First-principles data

- monoclinic AgGaTe₃Zn (Cm, #8): r2SCAN+rVV10 energy above hull (E_hull) 17 meV atom⁻¹, energy of cohesion 2.93 eV per atom, density 5.87 g/cc, ΔEf with SOC -0.354 eV per atom
- tetragonal GeO₂ (P4₂/mnm, #136), Agᵢ diffusion, rutile, doubly positive, unpaired electrons: 1: HSE06 migration barrier height along [0 0 1] 0.33 eV
- stibnite Sb2S3 (Pnma), self-trapped electron: r2SCAN+rVV10 (remark: no self-trapped carrier was found) self-trapping energy EST 0.00 eV
- orthorhombic C₃NbTa₂ (103) (Immm, #71), top layer C3NbTa2, then C3NbTa2: r²SCAN scalar surface stress ½ Tr f (positive if tensile) 4.6 N/m